{"compound": "interstitial oxygen at an asymmetric 77° grain boundary in hexagonal close-packed ruthenium, boundary planes (9 -5 -4 -3)/(-3 8 -5 -7)", "system": "site ranked 1 of 116 by stability with a machine-learned interatomic potential (1 = most stable), 1.09 solute atoms/nm²", "method": "RPBE", "remark": "not checked against measurements", "impurity segregation energy from the most stable site in the ruthenium bulk (negative if the impurity is bound) [eV]": -2.14}